First-principles data

* amorphous SiO2 (OH/Si = 1/6, modeled as Si36O75H6), reaction Si-O + NH3 → Si-NH2 + H-O of one molecule with one Si-O bond, after reaction at a typical 1.61 Å bond between the Si under attack (4 O neighbors) and the leaving O (2 Si neighbors, bond angle 134°): r²SCAN+rVV10 (remark: the glass is a bond-switching model) Si–O distance for the scissile bond (attacked to departing atom) 3.76 Å, interatomic distance from the attacked Si center to the N of the reacting molecule 1.67 Å, N(molecule)–H(transferred) distance 3.09 Å, separation between the departing oxygen and the hydrogen being transferred 0.97 Å
* hydrogen–nickel neutral-atom pair in isolation, energy: CM frame, scattering: classical, potential: repulsive part, state: lowest found: scalar-relativistic PBE0 (remark: not checked against measurements) momentum transfer cross-section σ_mt at a collision energy of 100 eV 0.714 Å², momentum transfer cross-section σ_mt at a collision energy of 300 eV 0.341 Å², momentum transfer cross-section σ_mt at a collision energy of 1000 eV 0.124 Å², momentum transfer cross-section σ_mt at a collision energy of 3000 eV 0.0368 Å²
* diamond cubic Si in Fd-3m, Ta on Si's site, charge -1, spin 1, about Td symmetry, nucleus: Si with 4 Si at 2.34 to 2.36 Å, 3.89 Å from the atom with the most spin, mean of 12 alike: r²SCAN on HSE06 geometries N↑ − N↓ in the atom's Voronoi cell 0.020 electrons
* gas-phase dissociative electron attachment e⁻ + Al(iBu)Cl2 → Al(iBu)Cl + Cl⁻: B2GP-PLYP-D3(BJ)//ωB97X-D3(BJ) (remark: not checked against measurements) thermochemical threshold at 0 K 1.53 eV